Computed values

formula & symmetry & theory & result \\
\hline
SnCsSeS$_2$ & P-1, #2 & r²SCAN + spin-orbit coupling & valence-band spin splitting 0.00 meV; valence-band spin-splitting strength α$_v$ 0.00 eV Å; conduction-band spin splitting 0.00 meV; spin-splitting coefficient α$_{CB}$ 0.00 eV Å \\
W$_4$V$_3$Nb & P4/mmm, #123 & r²SCAN & N(E$_F$) with SOC 0.77 per eV per atom; SOC-corrected cohesive energy 6.36 eV/atom \\
Cr$_4$W$_3$ & I4/mmm, #139 & r²SCAN & n(W 5d) per atom summed over filled states 4.9; occupied W 5d band centre relative to E$_F$ -2.98 eV; n(Cr 3d) per atom summed over filled states 5.1; occupied Cr 3d band centre relative to E$_F$ -2.37 eV \\
SnRb$_2$Br$_6$ & I4/m, #87 & r²SCAN+rVV10 & Bader volume averaged over Rb sites 29.1 Å³; Bader volume averaged over Sn sites 14.3 Å³; Bader volume averaged over Br sites 37.4 Å³ \\
BiSbCl$_6$ & P1, #1 & r²SCAN+rVV10 & average net Bader charge per Bi atom 1.75 e; average net Bader charge per Sb atom 1.70 e; average net Bader charge per Cl atom -0.57 e \\
Hg$_4$MgSc$_2$Li & R-3m, #166 & r²SCAN & nearest-neighbour Li–Hg distance 2.89 Å; nearest-neighbour Sc–Hg distance 2.92 Å; nearest-neighbour Mg–Hg distance 2.99 Å \\
In$_2$NbZr & P4/mmm, #123 & r²SCAN & worst-axis ρ$_{0λ}$ 16.0 ×10⁻¹⁶ Ω m² \\
Sn$_4$Ag$_3$CuLa$_2$ & P-4m2, #115 & r²SCAN & absorption cross section per unit volume of a small sphere in water from 400 to 700 nm 16 μm²/μm³; absorption cross section per unit volume of a small sphere in water from 700 to 1350 nm 6.3 μm²/μm³ \\